compound & space group & case & functional & remark & result \\
\hline
Ca2GeS4 & P21, no. 4 & As substitutional on S (As_S) (site 3 of 4), 1/16 substitution & BEEF-vdW & doubtful: it includes the strain energy of another functional's geometry & substitution energy 2.34 eV \\
Ta6W5Mo & Immm, no. 71 & neutral Ta vacancy defect (Vac_Ta) (next to 1 Mo and 7 W), 24-atom simulation cell, with respect to the elemental phases & HSE06 & doubtful: it includes the strain energy of another functional's geometry & formation energy 5.53 eV \\
Nb2MoNi & P4/mmm, no. 123 & - & r2SCAN & - & density of states within about 0.2 eV of the Fermi level 0.927 states/eV per atom; mean Fermi velocity 3.288 10⁵ m/s \\
Ta2Fe3Ga(10-10) slab & P63/mmc, no. 194 & 8.3 Å thick & HSE06 & - & magnetic moment 1.34 μB/atom \\
MgZnBi & C2/m, no. 12 & 2D form, thickness of 3 layers & LDA & - & work function 4.26 eV \\
BeZnTe2 & - & (010)-oriented film, film thickness ca. 8 Å, Miller–Bravais indices {11-20} in the underlying hexagonal lattice & HISS & - & electron affinity 2.86 eV \\
Sc3Ge4 & Cmcm, no. 63 & neutral Ge vacancy defect (Vac_Ge) (next to 3 Ge and 6 Sc), 42-atom supercell, Sc-rich conditions & LDA & doubtful: it includes the strain energy of another functional's geometry & formation energy 0.54 eV \\
ScGaN2 & C2/m & (010) surface, 4.6 Å film & HSE12s & doubtful: the cell's symmetry or starting geometry may have kept it from a lower structure & ionization potential 4.08 eV \\
NiAgCu2(11-20) slab & R3m, no. 160 & 7.9 Å thick & HSE06 & - & density of states within about 0.2 eV of the Fermi level 0.280 states/eV per atom; spin polarisation near the Fermi level -7.71 %; largest spin moment on one atom 1.027 μB \\
Ca5S4Se & C2/m, no. 12 & - & PBEsol & - & volume 23.0 Å³/atom \\
NaAgF2 & C2/m, no. 12 & - & SevenNet-l3i5 (machine-learned potential) & without LO-TO splitting & highest zone-center phonon 420 cm-1 \\
BaPbF6(11-20) slab & R-3, no. 148 & 11.1 Å thick & sX-LDA & - & theoretical band gap 5.30 eV \\
Fe3In4 & C2/m, no. 12 & - & PET-OMat-S (machine-learned potential) & - & bulk modulus 77 GPa \\
IrCo(11-20) slab & P-6m2, no. 187 & 7.9 Å thick & HISS & doubtful: it includes the strain energy of another functional's geometry & surface energy 1.19 J/m2 \\
Cr5Co & Cmmm, no. 65 & - & MEAM (force field) & - & shear modulus (Hill average) 78.20 GPa; Young's modulus (Hill average) 206.1 GPa; Poisson's ratio (Hill average) 0.318; longitudinal speed of sound in a polycrystal 6.212 km/s; transverse speed of sound in a polycrystal 3.211 km/s; elastic Debye temperature 472.3 K \\
BaNiGe & Cmce, no. 64 & - & MACE-MPA-0 (machine-learned potential) & - & shear modulus (Hill average) 21.26 GPa; Young's modulus (Hill average) 56.17 GPa; Poisson's ratio (Hill average) 0.321; longitudinal speed of sound in a polycrystal 3.735 km/s; transverse speed of sound in a polycrystal 1.917 km/s; elastic Debye temperature 216.6 K \\
Zr4Pd4SnGeSi2 & Pm, no. 6 & - & r2SCAN & - & electron effective mass 0.66 m_e \\
Ti2MoSb & P4/mmm, no. 123 & - & r2SCAN+SOC & - & formation energy -0.37 eV/atom \\
Co5Pd & P4/mmm & - & PBEsol & - & volume 11.2 Å³/atom \\
Nb4B2SnGe(11-20) slab & P-6m2, no. 187 & 6.5 Å thick & PBEsol & - & theoretical band gap 0.00 eV \\
AgCuAl & I4mm, no. 107 & - & r2SCAN & - & density of states within about 0.2 eV of the Fermi level 0.213 states/eV per atom; mean Fermi velocity 11.49 10⁵ m/s \\
Zr3FeAl3Si2 & P-62m & (10-10) surface, 22.8 Å film & vdW-DF3-opt2 & - & work function 3.88 eV \\
Pb4SnSe2Te3(010) slab & Cm, no. 8 & 8.9 Å thick & r2SCAN+rVV10 & - & ionization potential 4.82 eV \\
SrMgBiI & R-3m & sheet, 1 layer & HSE06+D3 & - & theoretical smallest direct gap 1.984 eV \\